At the HISS level, a Ga dangling bond back-bonded to three As atoms near the Al2O3/In0.5Ga0.5As(110) interface (1.2 Å into the In0.5Ga0.5As from interface 1, the upper (110) face of In0.5Ga0.5As against Al2O3, total charge 0, reaction: Ga• + H2 → Ga-H + H) (remark: one path at one site in one model; the released atom ends up bonded, not free; not checked against measurements) shows an energy of the reaction-path starting point relative to the neutral dangling bond and H2 at infinite separation of 0.22 eV and a saddle-point energy relative to the neutral dangling bond and H2 at infinite separation of 1.07 eV.
At the HISS level, a near-interface dangling-bond defect on a Si atom bonded to two other Si atoms and one O, in Al-doped HfO2/SiO2 on (001) silicon (0.4 Å into the Si from interface 4, the lower (001) face of Si against SiO2, total charge 0, reaction: Si• + H2 → Si-H + H) (remark: one path at one site in one model; the released atom ends up bonded, not free; an end point may not be fully relaxed; the path dips below its start; the reactants have a lower arrangement; the same calculation in HSE06 missed its lab check) shows an energy of the reaction-path starting point relative to the neutral dangling bond and H2 at infinite separation of 0.22 eV.